Computed values

Crystal; Symmetry; Case; Method; Remark; Result
CdHgSeTe; R3m; +3% biaxial strain in the (0001) plane; PBE+D3(BJ); -; "E_strained − E_unstrained 12.62 meV/atom; average in-plane stress (tensile positive) 2.050 GPa"
ordered W0.5Mo0.5Al5; P312, no. 149; +2% biaxial strain in the (0001) plane; MACE-MPA-0 (machine-learned potential); -; "E_strained − E_unstrained 9.669 meV/atom; average in-plane stress (tensile positive) 4.888 GPa"
CoCu2Al; Immm, no. 71; +1.5% biaxial strain in the (001) plane, other dimensions held; PBEsol; doubtful; E_strained − E_unstrained 6.416 meV/atom
ordered W0.25Mo0.75S2; P-6m2, no. 187; +1.5% uniaxial strain along [11-20]; PBE+D3(BJ); -; "E_strained − E_unstrained 2.447 meV/atom; uniaxial normal stress (compression negative) 3.143 GPa"
Na2Hf3Cl8; R3m, no. 160; +4.5% biaxial strain in the (11-20) plane, other dimensions held; MACE-MPA-0 (machine-learned potential); -; "E_strained − E_unstrained 19.50 meV/atom; average in-plane stress (tensile positive) 2.424 GPa"
TiReGe; P-62m, no. 189; +2% uniaxial strain along [11-20]; PBE; -; "E_strained − E_unstrained 4.499 meV/atom; uniaxial normal stress (compression negative) 4.718 GPa"
4H-SiC; P63mc; -3% uniaxial strain along [0001], other dimensions held; PET-MAD-S 1.6+D3(BJ) (machine-learned potential); -; "E_strained − E_unstrained 15.43 meV/atom; uniaxial normal stress (compression negative) -16.34 GPa"
Hf2MoCN2; P3m1, no. 156; -1% biaxial strain in the (0001) plane; PET-OMat-S (machine-learned potential); -; "E_strained − E_unstrained 3.166 meV/atom; average in-plane stress (tensile positive) -4.344 GPa"
SnO; -; sheet, -1% biaxial strain in its plane; LDA; -; "E_strained − E_unstrained 1.133 meV/atom; average in-plane stress (tensile positive) -0.553 N/m"
Ga3AlN4; Pm; +1% biaxial strain in the (001) plane; GFN1-xTB (tight binding); -; "E_strained − E_unstrained 1.569 meV/atom; average in-plane stress (tensile positive) 1.917 GPa"
Mg2HfSiO6; R3, no. 146; +2.4% uniaxial strain along [0001]; PET-OMat-S (machine-learned potential); -; "E_strained − E_unstrained 4.357 meV/atom; uniaxial normal stress (compression negative) 5.434 GPa"
ZnSiN2; R-3m; -2% biaxial strain in the (0001) plane; PBEsol; -; "E_strained − E_unstrained 13.98 meV/atom; average in-plane stress (tensile positive) -14.11 GPa"